Computed values

When a tetragonal ordered Zr<sub>0.5</sub>Ti<sub>0.5</sub>N(110) slab [No. 123] (thickness t = 6.6 Å) is calculated with GGA-PBEsol, the avg. NN distance r<sub>NN</sub> is 2.134 angstrom, the slab thickness between the outermost nuclei is 4.583 angstrom and the shortest interatomic distance is 1.995 angstrom.
When a γ-ClCu(110) slab (thickness t = 5.8 Å) is calculated with GGA-PBE (remark: doubtful: the cells may differ in a second way, such as a distortion that only some of them made, so their differences needn't come from the stated change), the avg. NN distance r<sub>NN</sub> is 2.262 angstrom, the slab thickness between the outermost nuclei is 4.346 angstrom and the shortest interatomic distance is 2.236 angstrom.